First-principles data

## Cl-decorated O vacancy near the interface of amorphous HfO₂ on amorphous SiO₂, 0.3 Å into the amorphous HfO2 from interface 1
r²SCAN results
remark: one site in one model; shallow levels aren't counted
equilibrium trap charge state with E_F at E_v of a-HfO₂: 1 e
most stable charge state when E_F lies at the CBM of a-HfO₂: -1 e